We ran HSE06 on r2SCAN geometries on an In atom (bonded to 5 O at 2.03 to 2.20 Å) (the lower in coupling of 2 such) in amorphous InGaZnO4 (cooled at 270 K/ps) (defect-free, quenched sample 3) (remark: such values missed their lab check, which had only other elements; a learned potential made the glass) and found that its quadrupole coupling C_Q of ¹¹⁵In is -228 MHz.